Pt<sub>9</sub>Cu<sub>2</sub>Zn [No. 123] was studied in r²SCAN, where its lightness in the CIE L*a*b* color space equals 87, its a* value equals 1, its CIELAB b* equals 3 and its CIE 1976 a,b chroma equals 3.